First-principles data

1. Ta₃Mo (space group P4/mmm, No. 123), (001) in-plane biaxial strain of -1.5%: PET-OMAD-S (machine-learned potential) strain energy per atom 4.645 meV per atom, average in-plane stress (tensile positive) -3.066 GPa
2. MgZn₂O₃ (space group P6₃mc, No. 186), +3% (10-10) biaxial strain, out-of-plane dimension fixed: CHGNet 0.3.0 (machine-learned potential) strain energy per atom 16.43 meV per atom, average in-plane stress (tensile positive) 6.884 GPa
3. hcp Rh, +2.4% strain applied along the [11-20] axis: MEAM (force field) strain energy per atom 9.563 meV per atom, longitudinal stress in uniaxial tension (+) or compression (−) 8.996 GPa
4. In₄NP₂Sb (space group P-4m2, No. 115), [001], [100] shear strain component = +6.75%: DFT-PBEsol strain energy per atom 11.23 meV per atom, τ_shear 2.127 GPa
5. rutile FeF₂, +1% strain applied along the [001] axis: SevenNet-0 (machine-learned potential) strain energy per atom 0.282 meV per atom, longitudinal stress in uniaxial tension (+) or compression (−) 0.699 GPa
6. ordered W₀.₅Mo₀.₅O₃ (space group Pc, No. 7), [001], [010] shear strain component = +3.6%: SevenNet-0 (machine-learned potential) strain energy per atom 1.956 meV per atom, τ_shear 1.367 GPa
7. YLuTa₂O₈ (space group P2, No. 3), +3% strain applied along the [100] axis: DFT-PBE strain energy per atom 7.462 meV per atom, longitudinal stress in uniaxial tension (+) or compression (−) 6.686 GPa
8. RbO4Cl (space group F-43m), +2.4% biaxial strain in the (001) plane: PET-OMAD-S (machine-learned potential) strain energy per atom 1.110 meV per atom, average in-plane stress (tensile positive) 0.348 GPa
9. CsNiCl₃ (space group P6₃/mmc, No. 194), -1.2% strain applied along the [0001] axis: MACE-MPA-0+D3(BJ) (machine-learned potential) strain energy per atom 0.605 meV per atom, longitudinal stress in uniaxial tension (+) or compression (−) -0.611 GPa
10. ZrNbN₂ (space group P3m1, No. 156), [1-100], [0001] shear strain component = +2.25%: DFT-r2SCAN (remark: doubtful: it includes the strain energy of another functional's geometry) strain energy per atom 1.004 meV per atom
11. LiNO₃ (space group R-3c, No. 167), +2.25% strain applied along the [11-20] axis: DFT-PBEsol strain energy per atom 0.953 meV per atom, longitudinal stress in uniaxial tension (+) or compression (−) 1.873 GPa
12. CdGeP₂ chalcopyrite, -0.75% strain applied along the [100] axis: DFT-PBEsol strain energy per atom 0.286 meV per atom, longitudinal stress in uniaxial tension (+) or compression (−) -0.516 GPa
13. Tl₂ZnTiS₄ (space group C2/m, No. 12), [100], [010] shear strain component = +1.5%: PET-MAD-S 1.6 (machine-learned potential) strain energy per atom 0.321 meV per atom, τ_shear 0.309 GPa
14. Co₁₅Al₄ (space group P4/mmm, No. 123), (001) in-plane biaxial strain of -1%: SevenNet-l3i5 (machine-learned potential) strain energy per atom 0.865 meV per atom, average in-plane stress (tensile positive) -1.240 GPa
15. ordered Sc₀.₇₅In₀.₂₅N (space group C2/m, No. 12), (001) in-plane biaxial strain of -1.5%: PET-OMAD-S+D3(BJ) (machine-learned potential) strain energy per atom 7.055 meV per atom, average in-plane stress (tensile positive) -6.885 GPa
16. ordered Si₀.₅Ge₀.₅ (space group P3m1, No. 156), +2% (10-10) biaxial strain, out-of-plane dimension fixed: DFT-PBEsol strain energy per atom 10.35 meV per atom, average in-plane stress (tensile positive) 3.712 GPa
17. Ni₄As₃Bi (space group Pmm2, No. 25), -1.5% strain applied along the [100] axis: MACE-MPA-0 (machine-learned potential) strain energy per atom 1.357 meV per atom, longitudinal stress in uniaxial tension (+) or compression (−) -1.807 GPa
18. Ta₂NbSi₆ (space group C222, No. 21), (001) in-plane biaxial strain of -1%: DFT-PBEsol strain energy per atom 4.230 meV per atom, average in-plane stress (tensile positive) -4.595 GPa
19. wurtzite CuCl (space group P6₃mc, No. 186), +2% (0001) biaxial strain, out-of-plane dimension fixed: PET-OMat-S (machine-learned potential) strain energy per atom 5.064 meV per atom, average in-plane stress (tensile positive) 2.029 GPa
20. Ni₃Cu₅ (space group P2/m, No. 10), (010) in-plane biaxial strain of +0.75%: revPBE strain energy per atom 1.192 meV per atom, average in-plane stress (tensile positive) 2.100 GPa
21. Pb₂ZrNbO₆ (space group P4/mmm, No. 123), [110], [001] shear strain component = +2.4%: PET-OMat-S (machine-learned potential) (remark: doubtful: the cells may differ in a second way, such as a distortion that only some of them made, so their differences needn't come from the stated change) strain energy per atom 0.840 meV per atom, τ_shear 1.411 GPa
22. ordered Sn₀.₂₅Si₀.₂₅Ge₀.₅ (space group P3m1, No. 156), ε = +3% along [1-100], all other strain components zero: MACE-MPA-0 (machine-learned potential) strain energy per atom 6.510 meV per atom, longitudinal stress in uniaxial tension (+) or compression (−) 2.637 GPa
23. MgInAlO₄ (space group R3m, No. 160), +1.5% strain applied along the [0001] axis: SevenNet-l3i5 (machine-learned potential) strain energy per atom 1.462 meV per atom, longitudinal stress in uniaxial tension (+) or compression (−) 2.730 GPa
24. ordered Hf₀.₅Zr₀.₅O₂ (space group Pmmn, No. 59), +1% strain applied along the [100] axis: DFT-PBE strain energy per atom 0.673 meV per atom, longitudinal stress in uniaxial tension (+) or compression (−) 2.064 GPa
25. rutile SnO2 (space group P42/mnm), +1% uniaxial strain along [001]: DFT (LDA) strain energy per atom 1.086 meV per atom, longitudinal stress in uniaxial tension (+) or compression (−) 2.847 GPa
26. rutile (TiO₂), (100) in-plane biaxial strain of -1.5%: DFT (LDA) strain energy per atom 4.091 meV per atom, average in-plane stress (tensile positive) -4.319 GPa
27. NaBiS₂ (space group R-3m, No. 166), (0001) in-plane biaxial strain of -0.5%: DFT-PBE strain energy per atom 0.426 meV per atom, average in-plane stress (tensile positive) -0.470 GPa
28. Co₆ZnGeC₂ (space group P4/mmm, No. 123), +1.6% (001) biaxial strain, out-of-plane dimension fixed: PET-OMAD-S (machine-learned potential) strain energy per atom 8.692 meV per atom, average in-plane stress (tensile positive) 8.356 GPa
29. Pb2ZrTiO6 (space group P4mm), +1.5% uniaxial strain along [100]: DFT-PBE strain energy per atom 1.069 meV per atom, longitudinal stress in uniaxial tension (+) or compression (−) 1.527 GPa
30. antifluorite Li2Te (space group Fm-3m), -4.5% uniaxial strain along [001]: DFT-PBEsol strain energy per atom 5.636 meV per atom, longitudinal stress in uniaxial tension (+) or compression (−) -1.765 GPa
31. ordered GaP₀.₅As₀.₅ (space group Pmn2₁, No. 31), +2% (001) biaxial strain, out-of-plane dimension fixed: PBE+D3(BJ) strain energy per atom 9.012 meV per atom, average in-plane stress (tensile positive) 3.208 GPa
32. Zn2SiO4 (space group I-42d), +1.2% uniaxial strain along [001]: rigid-ion Morse (force field) strain energy per atom 0.358 meV per atom, longitudinal stress in uniaxial tension (+) or compression (−) 0.847 GPa